Simulation summary

Task: estimate the DFT-r2SCAN result for Cu2As (P4/nmm) (remark: without LO-TO splitting).
Answer: top zone-centre optical mode 229 1/cm

Q: What does PET-OMAD-S (machine-learned potential) give for TiSi3C4 (Amm2) (remark: without LO-TO splitting)?
A: The top zone-centre optical mode is 802 1/cm.

Q: What does PET-OMat-S (machine-learned potential) give for CuNiCoTa (Pmmm) (in the TaRuNiCu lattice) (remark: without LO-TO splitting)?
A: The top zone-centre optical mode is 194 1/cm.

Q: What does DFT-HSE06 give for ReMoV2 (F-43m) (in the V2MoCr lattice) (remark: without LO-TO splitting)?
A: The top zone-centre optical mode is 354 1/cm.

Task: estimate the DFT-HSE06 result for thortveitite-type Sc2Ge2O7 (C2/m) (-0.75% biaxial strain in the (100) plane) (remark: without LO-TO splitting).
Answer: top zone-centre optical mode 1044 1/cm

Task: estimate the DFT-PBEsol result for SnMgPbTe3 (Imm2) (remark: without LO-TO splitting).
Answer: top zone-centre optical mode 184 1/cm

Task: estimate the DFT-r2SCAN result for FeMn5 (P-62m) (+3.38% shear, axes [11-20] and [1-100]) (remark: without LO-TO splitting).
Answer: top zone-centre optical mode 295 1/cm

Q: What does DFT-PBEsol give for YAgS2 (P-3m1) (on the lattice of YAgSe2) (remark: without LO-TO splitting)?
A: The top zone-centre optical mode is 241 1/cm.

Task: estimate the DFT-PBEsol result for Zn3MgSeTe3 (R3m) (remark: without LO-TO splitting).
Answer: top zone-centre optical mode 266 1/cm

Q: What does PET-OMAD-S (machine-learned potential) give for NiTi (P21/m) (-1% uniaxial strain along [100]) (remark: without LO-TO splitting)?
A: The top zone-centre optical mode is 259 1/cm.

Q: What does PET-OMat-S (machine-learned potential) give for Ga2InY3La3Ge3 (C2) (biaxially strained by +3% in the (001) plane, cell otherwise fixed) (remark: without LO-TO splitting)?
A: The top zone-centre optical mode is 168 1/cm.

Q: What does DFT-r2SCAN give for Ta2MnFeRu4 (I4/mmm) (remark: without LO-TO splitting)?
A: The top zone-centre optical mode is 269 1/cm.

Task: estimate the DFT-r2SCAN result for PdMnO2 (R-3m) (on the lattice of PdCoO2) (remark: without LO-TO splitting).
Answer: top zone-centre optical mode 705 1/cm

Task: estimate the PET-MAD-S 1.6 (machine-learned potential) result for ZnMg2C3N6 (C2/m) (under an applied pressure of 16 GPa) (remark: without LO-TO splitting).
Answer: top zone-centre optical mode 2218 1/cm

Q: What does DFT-PBEsol give for CuPdCd2P2 (P-6m2) (remark: without LO-TO splitting)?
A: The top zone-centre optical mode is 357 1/cm.

Q: What does PET-OMat-S (machine-learned potential) give for Pt2PdSb2 (R-3m) (uniaxial strain ε = +2% along [1-100]) (remark: without LO-TO splitting)?
A: The top zone-centre optical mode is 172 1/cm.

Task: estimate the DFT-PBEsol result for Pd2SrSiSb (I4mm) (remark: without LO-TO splitting).
Answer: top zone-centre optical mode 285 1/cm

Q: What does DFT-PBEsol give for delta-Ni2Al3 (uniaxial strain ε = -2% along [11-20]) (remark: without LO-TO splitting)?
A: The top zone-centre optical mode is 388 1/cm.

Q: What does DFT (LDA) give for diyttrium carbide electride (-0.8% equibiaxial strain in (0001)) (remark: without LO-TO splitting)?
A: The top zone-centre optical mode is 415 1/cm.

Q: What does PET-OMat-S (machine-learned potential) give for Mg2Rh3In (Cmmm) (-1.5% uniaxial strain along [100]) (remark: without LO-TO splitting)?
A: The top zone-centre optical mode is 297 1/cm.

Q: What does DFT-PBEsol give for AlGa4N2As3 (R3m) (+0.5% equibiaxial strain in (0001)) (remark: without LO-TO splitting)?
A: The top zone-centre optical mode is 678 1/cm.

Task: estimate the DFT-PBEsol result for Nb2WHfC4 (Pmmm) (remark: without LO-TO splitting).
Answer: top zone-centre optical mode 671 1/cm

Task: estimate the DFT (LDA) result for sodium gallate (R-3m) (+3% equibiaxial strain in (0001)) (remark: without LO-TO splitting).
Answer: top zone-centre optical mode 542 1/cm

Task: estimate the DFT-HSE06 result for Ga2In3P3As2 (Imm2) (+1% equibiaxial strain in (001)) (remark: without LO-TO splitting).
Answer: top zone-centre optical mode 345 1/cm